We ran LDA on Nb10CoRh [C2/m, No. 12] (remark: doubtful: it includes the strain energy of another functional's geometry) and found that its ΔH_mix relative to Nb5Rh (Cmmm) and Nb5Co (Cmmm) is 3.349 meV/atom.